rev-vdW-DF2 gives NiCl* on Ni/Si-terminated NiSi(111) precovered with 3.5 N(CH3)2/nm² (A = 1.16 nm²) a shortest Ni-Si distance (adsorbate Ni, surface Si) of 2.22 Å, a shortest Ni(adsorbate)–Ni(surface) bond length of 2.66 Å and a Ni–Cl bond length in the adsorbate of 2.15 Å.